Crystal; Symmetry; Theory; Volume [Å³ per atom]
LaPdCu4; Cmmm; MACE-MPA-0 (machine-learned potential); 16.5